Within r²SCAN+rVV10//rev-vdW-DF2, the reaction RhCl(CO)2* → RhCl(CO)* + CO* on Si-terminated MnP-type RhSi(011) (axes b < a < c) precovered with 7.6 Cl per nm² (in-plane cell area 1.58 nm²) (remark: the same calculation in rev-vdW-DF2 missed its lab check on clean surfaces' barriers; the layer rearranges into a higher form than its reference, and a lower one may exist; any barrier to entering the layer is left out) is found to have an energy of the transition state relative to the gas-phase reactant of -1.68 eV.

Within DD-PBE0 on HSE06 geometries, the (V<sub>C</sub> + N<sub>C</sub>) complex in cubic diamond (C) (charge 0, spin 1/2, about Cs symmetry, nucleus: C with 3 C at 1.49 to 1.51 Å, 2.68 Å from the atom with the most spin) (remark: may be spin-contaminated) is found to have an isotropic ¹³C hyperfine coupling a of -158 MHz, an axial ¹³C hyperfine coupling b (A∥ = a + 2b) of -49.7 MHz and a net spin on the atom (in its Voronoi cell) of -0.475 electrons.

an antimony cluster of 5 atoms on Ru(0001) precovered with a complete H layer in fcc threefold hollows (lowest-energy isomer identified, without surface reaction) was studied in DFT-PBEsol (remark: the same calculation in r2SCAN+rVV10 missed its lab check; includes the adatoms' reaction with the surface's H; a larger cell may hold a lower, longer shape), where its binding energy per atom against isolated adatoms (positive if bound) equals -0.13 eV and its energy to detach one atom as an isolated adatom equals -0.25 eV.

The etch step (*Ge)SiH3 + H2O(g) → *GeH + SiH3(OH)(g) (H2O breaking the last Si-Ge back bond) on Ge(111), with one H on each top Ge atom (1.25 nm² cell) was studied in rev-vdW-DF2//r²SCAN+rVV10 (remark: r2SCAN+rVV10 missed its lab check on barriers), where its activation barrier (from the adsorbed state) equals 1.08 eV, its transition-state energy (relative to the separated reactants) equals 0.95 eV, its reverse barrier (from the adsorbed products) equals 1.43 eV and its overall barrier (largest rise from any state to a later one, desorption included) equals 1.08 eV.

A F<sub>i</sub> center in iridium silicide (IrSi) (Pnma) (a further low-energy defect structure, 1 Si adjacent to the F atom, which lies 1.07 Å from the closest ideal Si site) was studied in DFT-r2SCAN (remark: rough, from a coarse k-mesh), where its relaxation volume equals 14.2 Å³.

N diffusion along the Rh(111)/O-terminated α-quartz SiO<sub>2</sub>(0001) coincidence interface (13:4 surface unit cells, twist angle 13.9°, in-plane strain in SiO<sub>2</sub> of -1.5% and -1.5%) was studied in RPBE (remark: the same calculation in r2SCAN missed its lab check; an idealized interface; some host atoms leave their sites in the lowest form), where its activation energy including any defect formation (along [-101]) equals 0.93 eV, its activation energy including any defect formation (along [1-21]) equals 0.93 eV, its activation energy in the easiest direction minus the bulk's equals -0.21 eV and its activation energy in the easiest direction minus the bulk's, plus the segregation energy equals -1.07 eV.

gaseous CrOCl3 (name: trichlorooxochromium) was studied in binary-encounter-Bethe (BEB) theory on G0W0 levels//ωB97X-D3(BJ) (remark: not checked against measurements), where its total electron-impact ionization cross section at 12 eV equals 0.0665 Å², its total electron-impact ionization cross section at 15 eV equals 1.52 Å², its total electron-impact ionization cross section at 20 eV equals 4.94 Å², its total electron-impact ionization cross section at 30 eV equals 9.52 Å², its total electron-impact ionization cross section at 50 eV equals 13.4 Å² and its total electron-impact ionization cross section at 70 eV equals 14.3 Å².

Within PBEsol on HSE06 geometries, a Pb<sub>Zr</sub> center in m-ZrO<sub>2</sub> (charge +1, spin 1/2, about C1 symmetry, nucleus: O with 1 Pb at 2.09 Å and 2 Zr at 2.09 to 2.14 Å, 2.73 Å from the atom with the most spin) is found to have an isotropic ¹⁷O hyperfine coupling a of -2.36 MHz, an axial ¹⁷O hyperfine coupling b (A∥ = a + 2b) of -4.77 MHz, a quadrupole coupling eQVzz/h of ¹⁷O of -4.73 MHz and a net spin on the atom (in its Voronoi cell) of 0.028 electrons.

A Ga atom (neighbours O at 1.84, 1.85, 1.85 and 1.86 Å; nearest metal Ga at 2.98 Å) in a-InGaZnO (In:Ga:Zn = 3:2:1) (defect-free, melt-quenched sample 4) was studied in DFT-r2SCAN (remark: not checked against measurements; a learned potential made the glass), where its initial-state Ga 1s binding-energy shift (relative to its element's mean in the defect-free film) equals -0.22 eV.

Within r²SCAN on HSE06 geometries, the (Zn<sub>Ga</sub> + Al<sub>Ga</sub>) complex in beta-Ga<sub>2</sub>O<sub>3</sub> (C2/m) (charge +1, spin 1, on the Ga site with 4 O at a mean 1.84 Å and the Ga site with 6 O at a mean 2.00 Å, about C1 symmetry, nucleus: O with 1 Ga at 1.92 Å, 1 Al at 1.97 Å and 1 Zn at 2.02 Å, with the most spin) is found to have a quadrupole coupling eQVzz/h of ¹⁷O of -7.87 MHz and a net spin on the atom (in its Voronoi cell) of 0.624 electrons.

Within rev-vdW-DF2, a Rh_PtV_Se defect pair in a free-standing 1T-PtSe<sub>2</sub> monolayer (remark: depends on the cell's size; not checked against measurements) is found to have a formation energy when neutral (from fcc Rh, fcc Pt and solid Se) of 2.02 eV.

Within DFT-r2SCAN, interstitial H paired with Al substituting for Rh in Rh (Fm-3m) (108-site supercell, pair separation 2.12 Å, 4 common host neighbors, H coordinated by 5 Rh) is found to have a shortest H-Rh distance of 1.82 Å.

Within HISS + one-dimensional multiphonon theory with HSE06 coupling, an As<sub>B</sub> center in cubic BAs (F-43m) (net magnetization 1 μB (q = +1), 0 μB (q = 0)) (remark: from an extrapolated curve; other routes probably dominate; such values missed their lab check badly, and real capture can be far faster) is found to have a direct multiphonon capture cross-section at 300 K (electron capture at charge +1) of 5.2e-22 cm².

Ta occupying Cu sites at the (211) twin boundary of θ-CuAl<sub>2</sub> (Cu substitutional site, 0.9 Å off the boundary plane, 1 solute/0.74 nm²) was studied in DFT-r2SCAN (remark: not checked against measurements; a lower, rearranged form isn't counted), where its segregation energy from a substitutional site in bulk CuAl2 (negative if bound) equals -0.79 eV.

Within harmonic transition-state theory on RPBE//rev-vdW-DF2, the formation of SiH<sub>2</sub>N(CH<sub>3</sub>)<sub>2</sub>* and H* from SiH<sub>3</sub>N(CH<sub>3</sub>)<sub>2</sub>* on the Co/Si-terminated CoSi(100) slab with PF<sub>3</sub> preadsorbed at a surface density of 4.3 nm⁻² (in-plane cell area 1.17 nm²) (remark: may be too fast, as any rise to the separated fragments isn't counted) is found to have a log10 of the reaction probability per collision from the gas (300 °C, if the layer doesn't block it) of -9.1.

Within PBE0-D3(BJ)//ωB97X-D3(BJ), the pre-reaction complex for the gas-phase abstraction reaction WOF<sub>4</sub> + SiCl<sub>3</sub> → WOF<sub>3</sub> + SiCl<sub>3</sub>F (doublet spin state) (remark: not checked against measurements; strong spin-orbit coupling is left out) is found to have an enthalpy at 298 K relative to the separated reactants of -20.4 kJ/mol.